Computed values

Q: What does rVV10 give for Ge2SbInS5 in P3m1?
A: The electron band mass is 0.44 mₑ.

Task: estimate the DFT-PBEsol result for lanthanum aluminum oxide (LaAlO3) in Imma, no. 74.
Answer: electron band mass 0.63 mₑ

Task: estimate the r2SCAN+rVV10 result for defect chalcopyrite CdAl2Te4 (under biaxial strain of -3% in the (001) plane).
Answer: electron band mass 0.29 mₑ

Q: What does GLLB-SC give for InAl3P2As2 in Pmm2, no. 25?
A: The electron band mass is 0.31 mₑ.

Task: estimate the DFT-PBE result for smithsonite (ZnCO3) in R-3c, no. 167.
Answer: electron band mass 0.65 mₑ

Q: What does DFT-PBEsol give for tantalum niobium oxide (TaNbO5) in C2/m, no. 12 (-1.2% axial strain in the [010] direction)?
A: The electron band mass is 0.71 mₑ.

Task: estimate the DFT-r2SCAN result for cadmium manganese sulfide (CdMnS2) in Cm, no. 8 (+2.4% axial strain in the [100] direction).
Answer: electron band mass 0.22 mₑ

Task: estimate the DFT-PBEsol result for ilmenite-type LiNbO3 in R-3 (remark: doubtful).
Answer: electron band mass 2.28 mₑ

Q: What does LAK give for indium scandium nitride (InScN2) in P3m1, no. 156?
A: The electron band mass is 0.23 mₑ.

Task: estimate the GFN1-xTB (tight binding) result for a 2D sheet of W2S3Se (biaxially strained in plane by +1%).
Answer: electron band mass 0.39 mₑ

Q: What does rSCAN give for Pb4SSe3 in Pmm2, no. 25 (remark: doubtful)?
A: The electron band mass is 0.16 mₑ.

Q: What does DFT-PBEsol give for indium gallium aluminum phosphide (InGa2Al3P6) in Pm, no. 6 (under biaxial strain of +0.5% in the (010) plane) (remark: doubtful)?
A: The electron band mass is 0.40 mₑ.

Task: estimate the DFT-PBEsol result for hafnium zirconium oxide (HfZrO4) in Pc, no. 7 (under biaxial strain of -2.4% in the (001) plane).
Answer: electron band mass 1.24 mₑ

Q: What does DFT-r2SCAN give for scandium aluminum oxide (ScAl3O6) in Cm, no. 8 (under biaxial strain of +3.6% in the (100) plane, other dimensions fixed)?
A: The electron band mass is 1.03 mₑ.

Q: What does DFT-PBEsol give for LaYH6O6 in P-6 (+1.2% biaxial strain in the (0001) plane)?
A: The electron band mass is 0.55 mₑ.

Task: estimate the PBE+D3(BJ) result for In4Ga4SSe7 in P3m1, no. 156 (at a pressure of 4 GPa).
Answer: electron band mass 0.09 mₑ

Q: What does DFT-PBEsol give for chalcopyrite CuGaTe2?
A: The electron band mass is 0.04 mₑ.

Task: estimate the DFT-r2SCAN result for magnesium cadmium zinc oxide (MgCdZn2O4) in Amm2, no. 38 (-1.6% axial strain in the [010] direction).
Answer: electron band mass 0.23 mₑ

Task: estimate the DFT-PBEsol result for SnGeO4 in Pmn2_1, no. 31 (uniaxial strain ∥ [100]: +2%, transverse dimensions constant).
Answer: electron band mass 0.17 mₑ

Q: What does DFT-r2SCAN give for KCNTe in Pbcm, no. 57?
A: The electron band mass is 0.84 mₑ.

Q: What does DFT-r2SCAN give for magnesium chromium oxide (MgCr2O4) in I4_1/amd, no. 141?
A: The electron band mass is 0.93 mₑ.

Q: What does GLLB-SC give for a 2D sheet of Zr2S3Se (remark: doubtful)?
A: The electron band mass is 1.67 mₑ.

Task: estimate the DFT (LDA) result for NaIO2Cl2 in Cmcm, no. 63.
Answer: electron band mass 0.91 mₑ

Q: What does DFT-PBE give for GaInY2N4 in P2/m?
A: The electron band mass is 0.21 mₑ.